Computed values

[r2SCAN] 2H-molybdenum disulfide, hydrogen–nitrogen defect pair (H_i–N_S), 2H polytype, at the measured lattice, charge 0, C3v symmetry, local vibrational mode: the highest of 5, mainly a stretch of N-H: anharmonic fundamental wavenumber without mode coupling = 3299 cm⁻¹, ν_anh(0→2) = 6444 cm⁻¹, anharmonic fundamental frequency with H replaced by D = 2445 cm⁻¹, anharmonic isotopic frequency ratio ν_H/ν_D = 1.350, relative frequency shift due to anharmonicity Δν_anh/ν_harm = -4.4 %
[r2SCAN] low quartz (silica), hydrogen–carbon defect pair (H_i–C_Si), charge -1, C1 symmetry, local vibrational mode: the highest of 6, mainly a stretch of C-H (remark: the neighbours' giving way would lower it by roughly 2%): anharmonic fundamental wavenumber without mode coupling = 2844 cm⁻¹, ν_anh(0→2) = 5521 cm⁻¹, anharmonic fundamental frequency with H replaced by D = 2147 cm⁻¹, anharmonic isotopic frequency ratio ν_H/ν_D = 1.325, relative frequency shift due to anharmonicity Δν_anh/ν_harm = -5.4 %
[r2SCAN] α-alumina in #167, hydrogen–nitrogen defect pair (H_i–N_O), charge +1, C1 symmetry, local vibrational mode: the highest of 2, mainly a stretch of N-H: anharmonic fundamental wavenumber without mode coupling = 3139 cm⁻¹, ν_anh(0→2) = 6112 cm⁻¹, anharmonic fundamental frequency with H replaced by D = 2319 cm⁻¹, anharmonic isotopic frequency ratio ν_H/ν_D = 1.354, relative frequency shift due to anharmonicity Δν_anh/ν_harm = -4.9 %
[r2SCAN] zinc-blende indium phosphide in #216, hydrogen–carbon defect pair (H_i–C_P), charge 0, C3v symmetry, local vibrational mode: the highest of 4, mainly a stretch of C-H: anharmonic fundamental wavenumber without mode coupling = 2703 cm⁻¹, ν_anh(0→2) = 5274 cm⁻¹, anharmonic fundamental frequency with H replaced by D = 2006 cm⁻¹, anharmonic isotopic frequency ratio ν_H/ν_D = 1.347, relative frequency shift due to anharmonicity Δν_anh/ν_harm = -4.9 %